Simulation summary

Task: estimate the HSE06 hybrid DFT result for monoclinic RaSnCl5F in #8.
Answer: theoretical band gap 3.90 eV

Task: estimate the r2SCAN+D3(BJ) result for trigonal Sn3GeS2Se6 in #156 (+1.6% biaxial strain in the (0001) plane).
Answer: volume 25.0 Å³ per atom

Task: estimate the BEEF-vdW result for inverse Heusler Mn2RuSn in F-43m.
Answer: net magnetic moment 1.83 μB per atom

Task: estimate the DFT (PBEsol) result for tetragonal LuScZnIn in #139 (+1.5% biaxial strain in the (110) plane).
Answer: theoretical band gap 0.00 eV

Task: estimate the DFT-LDA result for hexagonal NbIrCo in #194 (+2.4% uniaxial strain along [11-20]).
Answer: volume 13.5 Å³ per atom

Q: What does revTPSS give for cubic Cs2AgRhCl6 in #225?
A: The theoretical smallest direct gap is 0.781 eV.

Q: What does DFT (PBEsol) give for monoclinic TaHf2Mo3Al2 in #5?
A: The lowest optical phonon at the zone centre (negative if imaginary) is 28.32 cm⁻¹.

Task: estimate the DFT (PBEsol) result for MgZn4Se5 in R3m.
Answer: formation energy -0.77 eV per atom

Task: estimate the r2SCAN meta-GGA result for rhombohedral Ga5PAsSb3 in #160 (+1.6% biaxial strain in the (10-10) plane) (remark: without LO-TO splitting).
Answer: highest zone-center phonon frequency 333 cm⁻¹

Q: What does PET-OMAD-S (machine-learned potential) give for hexagonal Ba2CuZnAl2 in #187?
A: The lowest optical phonon at the zone centre (negative if imaginary) is 53.88 cm⁻¹.

Task: estimate the r2SCAN meta-GGA result for tetragonal La2GeMoO8 in #82.
Answer: formation energy -2.87 eV per atom

Q: What does HSE06+D3 give for HfSnS4 in P3m1 (+4.5% uniaxial strain along [1-100], other dimensions held)?
A: The lowest optical phonon at the zone centre (negative if imaginary) is 16.94 cm⁻¹.